Calculated properties

According to HSE, NaCa2InBr6 in R3 has an energy of formation of -1.85 eV per atom.
At the r²SCAN level, Au<sub>3</sub>AsS<sub>4</sub> in #31 shows an energy of formation of -0.01 eV per atom.
At the WC level, CaNb<sub>2</sub>O<sub>6</sub> in #12 (remark: doubtful: it includes the strain energy of another functional's geometry) shows an energy of formation of -2.95 eV per atom. In the lab, CaNb2O6 (Pbcn) shows a formation enthalpy of -2675.2 kJ/mol, or -3.0807 eV/atom (298 K).
At the r²SCAN level, TiCu<sub>2</sub> in #63 shows an energy of formation of -0.12 eV per atom.
At the r²SCAN level, Na<sub>3</sub>CdF<sub>6</sub> in #146 shows an energy of formation of -2.47 eV per atom.
At the GGA-PBEsol level, Al<sub>3</sub>As<sub>2</sub>P in #44 shows an energy of formation of -0.48 eV per atom.
According to HSE, Ti<sub>2</sub>TaAl<sub>5</sub> in #47 has an energy of formation of -0.43 eV per atom.
According to LDA, CsKIn<sub>2</sub>Pb<sub>2</sub> in #99 (remark: doubtful: it includes the strain energy of another functional's geometry) has an energy of formation of -0.23 eV per atom.